Simulation summary

the RPA on formation and cohesion (on r²SCAN's orbitals) run on delafossite silver indium oxide (space group R-3m) (remark: from fcc In) finished: formation energy E_f at the RPA level = -1.24 eV per atom